Calculated properties

At the DFT (PBEsol) level, dicobalt boride (space group I4/mcm, No. 140) shows an electronic DOS in a window of about ±0.4 eV centered on the Fermi energy of 1.054 states/eV per atom, a spin polarization near EF of -47.88 %, an isotropic shear modulus μ (Hill approximation) of 115.7 GPa, a Young's modulus (Voigt–Reuss–Hill average) of 305.9 GPa, an elastic stiffness c11 of 472.8 GPa and an elastic stiffness c12 of 243.0 GPa.

According to DFT (r2SCAN), La2RhIn8 (space group P4/mmm) (+1.5% shear strain between [001] and [110]) has an electronic DOS in a window of about ±0.4 eV centered on the Fermi energy of 0.395 states/eV per atom, an energy relative to the unstrained structure of 0.646 meV atom⁻¹ and a shear stress τ of 0.535 GPa.